Simulation summary

Crystal, Space group, Case, Functional, Computed band gap [eV]
RuIrCo, P3m1, -, LAK, 0.00
monoclinic PdNb2S6, "C2/m, no. 12", "ε_[010] = -1%, uniaxial", HSE06+D3(BJ), 0.00